Computed values

Task: estimate the RPBE on rescaled r²SCAN geometries result for an unsupported (10-11) film with a thickness of 2.9 nm, made of hexagonal Ti (P63/mmc) (atomic layers: 26, termination: Ti (both surfaces), as-cut outer layer spacing: 0.37 Å) (remark: functionals differ widely on its moments).
Answer: highest atom-resolved magnetic moment 0.92 μ_B, lowest signed atom-resolved magnetic moment (positive along the largest moment) -0.05 μ_B and signed sum of atomic magnetic moments in the 26-atom cell 2.62 μ_B

Task: estimate the DFT (PBEsol) result for a free-standing 0.49 nm thick (110) film of Ni (Fm-3m) (4 atomic layers).
Answer: highest atom-resolved magnetic moment 0.74 μ_B, lowest signed atom-resolved magnetic moment (positive along the largest moment) 0.66 μ_B and signed sum of atomic magnetic moments in the 4-atom cell 2.80 μ_B